{"formula": "bare tungsten(110)", "case": "reaction AlEt3 → AlEt2* + Et* (AlEt3 = triethylaluminium) at a full inhibitor layer of aniline (bound by aniline → C6H6N* + ½ H2; 2.0 per nm²), lateral cell area: 1.48 nm²", "xc": "r2SCAN+rVV10", "Al–C distance of the forming or breaking bond in the activated complex [angstrom]": 2.13, "Al–W distance of the forming or breaking bond in the activated complex [angstrom]": 3.30, "C–W distance of the forming or breaking bond in the activated complex [angstrom]": 2.51}
{"formula": "InGaZnO4 (R3m) with Hf on 6.25% of the In sites (7.7×10²⁰ cm⁻³)", "case": "crystal with Ga and Zn in separate layers, periodic array of neutral dopants, at the undoped r2SCAN lattice, site symmetry 3m, no spin-orbit coupling", "xc": "r2SCAN", "remark": "the same calculation in HSE06 missed its lab check; another form is close in energy, and other methods may prefer it", "free-carrier optical mass for light polarised along c (rigid-band host, equal electron concentration) [m0]": 0.395, "conductivity effective mass perpendicular to c (pristine host, rigid-band model, same electron density) [m0]": 0.389}
{"formula": "hydroxylated anatase TiO2(001), with 4.7 terminal OH per nm²", "case": "C atom (in C3H9Si; bonded to 3 H and Si; one of 3 alike) of the adsorbed product of the step O-H* + SiMe3(NMe2) → O-SiMe3* + HNMe2, coverage 0.78 per nm²", "xc": "r2SCAN ΔSCF on r2SCAN+rVV10 geometries", "remark": "not checked against measurements; the real surface's full reconstruction is left out; the product may have lower forms", "C 1s binding energy shift vs. C bound to 3 H and Si in gas-phase DMATMS [eV]": -0.52, "initial-state C 1s CLS (ref.: C bonded to 3 H and Si in gas-phase DMATMS) [eV]": 0.46, "core-hole screening contribution to the C 1s BE shift with respect to C bonded to 3 H and one Si in the free Me3SiNMe2 molecule [eV]": -0.98}
{"formula": "the aqueous oxidation of the Si-Si bond of SiF3-SiH3 (a cluster model of silicon) by peracetic acid", "case": "3 further explicit waters, etchant at 1 mol/L, multistep oxidation", "xc": "B3LYP-D4/C-PCM", "remark": "this method missed its lab check", "Gibbs free energy increase at 25 °C between the two points that define the ωB97M-V barrier [kJ/mol]": 30.3}
{"formula": "perovskite compound SrSnO3", "case": "(001)-oriented film under 0% biaxial strain, Pnma phase", "xc": "r2SCAN+rVV10", "remark": "not checked against measurements", "average length of the bonds to strontium [angstrom]": 2.672, "min. Sr bond length [angstrom]": 2.509, "Sr effective coordination number": 8.4, "maximum Sr displacement from the ideal position [angstrom]": 0.16, "average length of the bonds to tin [angstrom]": 2.057, "min. Sn bond length [angstrom]": 2.056}
{"formula": "the reaction SiH3SiHSiH3* → SiH3SiH* + SiH3* on Si-terminated hexagonal MoSi2(10-11)", "xc": "RPBE//rev-vdW-DF2", "remark": "not checked against measurements; the surface itself rearranges", "reaction energy with each species adsorbed separately [eV]": -0.58}
{"formula": "wurtzite gallium nitride", "sg": "P63mc, hexagonal", "case": "Mo in an interstitial position, net spin moment: 3 μB for charge +3, 2 μB for charge +2", "xc": "r2SCAN", "remark": "this method missed its lab check", "(3+/2+) charge transition level above the VBM [eV]": 1.02, "(3+/2+) charge transition level below the CBM [eV]": 1.35}
{"formula": "reaction LaCl3(OH2)(g) + e⁻ → LaCl2(OH2)⁺(g) + Cl(g) + 2e⁻", "xc": "r2SCAN-D4//ωB97X-D3(BJ)", "remark": "not checked against measurements", "Eth (thermochemical, 0 K) [eV]": 10.76}
{"formula": "the product complex of the gas-phase protolysis RhCl(CO)2 + HI → RhI(CO)2 + HCl", "case": "singlet", "xc": "ωB97X-D3(BJ)", "H–Cl distance (bond formed in the reaction) [angstrom]": 1.31, "Mayer bond order (MBO) of the H–Cl bond created during the reaction": 0.86}
{"formula": "sellaite (magnesium fluoride)", "case": "Cl in an interstitial position", "xc": "r2SCAN", "nearest-neighbor Cl-F distance (charge state +1) [angstrom]": 1.80}
{"formula": "wurtzite GaN with Zn on 4.17% of the cation sites and Ti on 4.17% of the cation sites", "case": "stress-free, one quasi-random Ga44Zn2Ti2N48 cell, lowest unconstrained path found for polarization reversal in 48 formula units", "xc": "r2SCAN+rVV10", "remark": "not checked against measurements", "energy barrier to polarisation reversal, ΔEb [meV per formula unit]": 118.2}
{"formula": "bare NiAl(110) surface", "case": "surface Al atom (bonded to 2 Ni and Al, and to 2 F and Cl of the adsorbate; 1.5 Å above the adsorbate-free surface's top heavy atom) beside reacted ClF3 (split into Cl (on Al and Ni) and 3 × F (on Al)), adsorbed at an areal density of 1.08/nm²", "xc": "r2SCAN on r2SCAN+rVV10 geometries", "remark": "other products may be lower", "ground-state q_Bader(Al) [e]": 2.14, "Bader charge on Al in the core-hole state, including the charge of the hole [e]": 1.75}
{"formula": "silanol-terminated SiO2 (α-cristobalite, (101) face) with 4.9 single ≡Si–OH sites per nm²", "case": "C atom (in C6H17HfN2Se; bonded to 3 H and C; one of 2 alike) of the adsorbed product of the step O-Hf(NEtMe)3* + H2Se → O-Hf(NEtMe)2(SeH)* + HNEtMe (earlier: Hf(NEtMe)4 binds at O-H and loses NEtMe as HNEtMe), adsorbed at an areal density of 0.61/nm²", "xc": "r2SCAN+rVV10", "remark": "the product may have lower forms", "carbon–hydrogen bond length [angstrom]": 1.09, "C-C bond distance [angstrom]": 1.53, "height along the surface normal, measured from the adsorbate-free slab's topmost heavy atom [angstrom]": 1.7}
{"formula": "adatom of molybdenum on (321)-oriented b.c.c. molybdenum", "case": "ideal, unreconstructed surface", "xc": "RPBE", "remark": "not checked against measurements", "ΔEf (bulk reference) [eV]": 0.55}
{"formula": "amorphous indium zinc oxide with an atomic In:Zn ratio of 1:5", "case": "O atom (bonded to 1 In and 3 Zn at 1.96 to 2.13 Å) (the higher in coupling of 2 such), pristine, quenched model 2", "xc": "HSE06 on r2SCAN geometries", "remark": "such values missed their lab check; a learned potential made the glass", "¹⁷O C_Q [MHz]": 1.91}
{"formula": "AlClF2 adsorbed on the Al/Rh-terminated RhAl(110) surface", "xc": "optB88-vdW//rev-vdW-DF2", "remark": "the same calculation in rev-vdW-DF2 missed its lab check; some starts fell apart, so it may be short-lived", "Ead (negative = bound) [eV]": -2.05, "formation energy relative to Al(s), HCl(g), HF(g) and H2(g) [eV]": -5.86}
{"formula": "fluorinated β-Ga2O3(010), with 2.9 terminal F and 8.7 bridging F per nm²", "case": "etch step *GaF2 + HCl(g) → *GaF2-Cl + H (on 1 F) (HCl splitting its H-Cl bond), at a site with one Ga that starts bonded to F at 1.75, F at 1.99, O at 1.87, O at 1.87 and O at 2.05 Å, 1.37 nm² cell", "xc": "r2SCAN+rVV10", "remark": "the path only exchanges a proton, and ends with the molecule whole; the surface is metastable, as it has a lower form", "Ga-Cl distance at the transition state (a bond that the reaction forms) [Å]": 2.43, "scissile Cl–H bond length in the transition structure [angstrom]": 1.47, "lower-bound value of the transition structure's imaginary frequency [cm^-1]": 417}
{"formula": "wurtzite ZnO", "sg": "P63mc", "case": "Au on Zn's site", "xc": "DD-RSH-CAM", "remark": "spin-orbit coupling matters here, and is left out; less sure for a partly filled d or f shell; the host's gap may be too wide; this method missed its lab check", "(3+/+) charge transition level above the VBM [eV]": 0.58, "(3+/+) charge transition level below the CBM [eV]": 3.36, "(+/0) charge transition level above the VBM [eV]": 1.52, "(+/0) charge transition level below the CBM [eV]": 2.43, "(0/-) charge transition level above the VBM [eV]": 2.50, "(0/-) charge transition level below the CBM [eV]": 1.44, "experiment": "ZnO (P63mc): defect level above the valence band 450 meV, or 0.45 eV (for Au, acceptor, approximate), defect level above the valence band 0.45 eV (for Au, acceptor, photoluminescence)"}
{"formula": "CCHCHCCHC* on Ru(10-11)", "xc": "rev-vdW-DF2", "net QTAIM charge on the adsorbate [e]": -1.44, "adsorption-induced work function shift Δφ for a surface area of 0.93 nm² per adsorbate [eV]": -0.59, "upper end of the adsorbate's harmonic vibrational spectrum [cm^-1]": 3067}
{"formula": "an extra O atom in amorphous Ru70Ta30", "case": "in one cell, at the most stable site, with nearby atoms Ta 2.06, Ta 2.07, Ta 2.13, Ru 2.14, Ru 2.23 Å away, without zero-point energy", "xc": "RPBE on rescaled r2SCAN geometries", "remark": "not checked against measurements; a learned potential made the glass", "solution energy per atom at the most stable site relative to triplet O2 gas [eV]": -1.81}
{"formula": "a-InGaZnO4", "case": "Zn atom (bonded to 4 O; to 5 O without the defect; 2.35 Å from the defect) at an O vacancy holding one H (charge -1; as H on metal; the missing O was bonded to 1 In and 2 Zn; nearest metals Zn at 1.9 Å, In at 2.2 Å, Zn at 2.4 Å, Ga at 3.0 Å and Zn at 3.5 Å)", "xc": "r2SCAN", "remark": "such values missed their lab check; a learned potential made the glass; metals trap two of the electrons, and in HSE06 such forms are almost never as stable as charge +1", "C_Q(⁶⁷Zn) [MHz]": -14.8, "quadrupolar asymmetry": 0.82}
{"formula": "gas-phase ligand exchange Ir(MeCp)(cod) + AlH3 → IrH(cod) + AlH2(MeCp)", "case": "cod: 1,5-cyclooctadiene", "xc": "ωB97X-D3(BJ)", "298 K reaction entropy at 1 bar [J/(mol K)]": 58.6, "zero-point energy correction to the reaction enthalpy [kJ/mol]": 3.2}
{"formula": "near-interface O vacancy in a-Al2O3/β-Ga2O3(-201)", "case": "3.1 Å into the amorphous Al2O3 from interface 1, total charge 0, reaction: the O vacancy + H2 → 2 H on its cations", "xc": "r2SCAN", "remark": "one path at one site in one model; more than one step, with one saddle converged; only H's modes are counted, with one too many at the saddle; not checked against measurements", "zero-point energy correction to the forward activation energy, with hydrogen [eV]": -0.136, "ΔZPE of the forward barrier for D [eV]": -0.096, "zero-point contribution to the barrier of the back reaction with hydrogen [eV]": -0.152, "zero-point correction to the reverse barrier with deuterium [eV]": -0.108, "ZPE(final state) − ZPE(initial state), H isotope [eV]": 0.016, "difference in zero-point energy between products and reactants, with deuterium [eV]": 0.011}
{"formula": "amorphous 5:1:3 indium-gallium-zinc oxide", "case": "O atom (neighbours Ga at 1.86 Å (which has 4 O), In at 2.10 Å (5 O), In at 2.27 Å (6 O); 2.73 Å from the defect) at an O vacancy (charge +2; the missing O was bonded to 1 In, 1 Ga and 2 Zn; nearest metals Zn at 2.0 Å, Zn at 2.3 Å, In at 2.6 Å, Ga at 2.9 Å and Ga at 3.2 Å)", "xc": "LAK on r2SCAN geometries", "remark": "such values missed their lab check; a learned potential made the glass; includes a lasting rearrangement of the glass", "¹⁷O C_Q [MHz]": -5.42, "quadrupolar asymmetry": 0.79}